DFT results

[PBEsol+DMFT] Sn2TiO4 (P42/mbc, #135), Fe replacing Sn (Fe_Sn), on 1 of 8 sublattice sites: maximum PM-phase persistent d-shell moment = 3.831 Bohr magnetons, largest instantaneous d-shell magnetic moment = 3.863 Bohr magnetons
[r2SCAN] MgNiSi (I4/mmm, #139), neutral Si on the Mg site (Si_Mg), 30 atoms per supercell: near-Fermi-level density of states (DOS, window half-width ≈ 0.4 eV) = 0.440 states/eV per atom
[LDA] W2RuPt (I4/mmm, #139), (100) face, film thickness 7.8 Å (remark: doubtful): near-Fermi-level density of states (DOS, window half-width ≈ 0.2 eV) = 0.920 states/eV per atom
[DD-r2SCANH] GeSi4C4Sn (I-4, #82), Ga replacing Ge (Ga_Ge), on 1 of 4 sublattice sites: theoretical maximum gap around the Fermi energy = 1.116 eV, theoretical HOMO-LUMO energy gap ΔEHL = 0.000 eV, net spin magnetization integrated over the cell = 1 Bohr magnetons, maximum spin magnetic moment on a single atom = 0.170 Bohr magnetons
[PBEsol] V4MnAl (P4/mmm, #123), (110) face, film thickness 4.2 Å: γ_surf = 2.5 J/m^2
[PET-OMat-S (machine-learned potential)] MoWCoNi4Cu (I4mm, #107): transverse wave speed cT in a polycrystalline solid = 2.338 km s⁻¹, Debye temperature (elastic) = 342.3 K
[PBEsol] Zr6BiSb (Pm-3, #200), neutral Bi on the Sb site (Bi_Sb), vs. pure elements, 32 atoms/cell: ΔEf = 0.8 eV
[HSE06] HfPd3Te7Se (P3m1, #156), Pb replacing Pd (Pb_Pd) (site 3 of 3), on 1 of 9 sublattice sites (remark: doubtful: it includes the strain energy of another functional's geometry): substitutional energy = 1.0 eV
[HSE06] K3Ta2NbO9 (Cmmm, #65), neutral F interstitial defect (F_i), vs. pure elements, 30 atoms/cell (remark: doubtful: it includes the strain energy of another functional's geometry): ΔEf = 1.2 eV
[r2SCAN] Ag4Zn2Al (Cmmm, #65), In replacing Al (In_Al), on 1 of 4 sublattice sites: substitutional energy = 0.3 eV
[r2SCAN] K3Ni2F7 (I4/mmm), Cs substituting for K (9-fold site), 1 in 6 (remark: not the ground state): net spin magnetization integrated over the cell = 8 Bohr magnetons, maximum spin magnetic moment on a single atom = 1.776 Bohr magnetons
[PET-OMat-S (machine-learned potential)] Hf2ScRh2In3 (Ama2, #40): modulus of rigidity (Hill average) = 51.81 GPa, Young's modulus (Voigt–Reuss–Hill average) = 134.1 GPa, highest phonon frequency at q = 0 for the cell used in the calculation = 234.2 cm-1, formation energy referenced to the P-62m phases of Hf3Rh2In3 and Sc3Rh2In3 = -9.387 meV per atom, ν (Hill average) = 0.294, longitudinal wave velocity of the polycrystalline aggregate = 4.234 km s⁻¹
[PBEsol] NaLiH2S2 (C2, #5), neutral S-site vacancy (V_S), 24 atoms per supercell: theoretical maximum gap around the Fermi energy = 3.338 eV, theoretical HOMO-LUMO energy gap ΔEHL = 3.338 eV
[HSE06] HgIn4As4Se (R3m, #160), (11-20) face, film thickness 8.6 Å: ionization energy = 5.5 eV
[PBEsol] Sr4PSe2 (Cmcm, #63), S replacing P (S_P), on 1 of 6 sublattice sites: near-Fermi-level density of states (DOS, window half-width ≈ 0.4 eV) = 0.496 states/eV per atom
[PBEsol] Ba4PbAt4 (C2/m, #12), (110) face, film thickness 9.6 Å: E_vac − E_CBM = 2.5 eV